First-principles data

Task: estimate the CCSD(T)//PBE0-D3(BJ) result for the gas-phase reaction SiCl3Br → SiCl3 + Br.
Answer: BDE_298 381.8 kJ/mol

Task: estimate the PBE0-D3(BJ) result for the gas-phase reaction TaCl(OH)4 → Ta(OH)4 + Cl.
Answer: BDE_298 433.0 kJ/mol and ΔrS(298 K, 1 bar) 152 J/(mol K)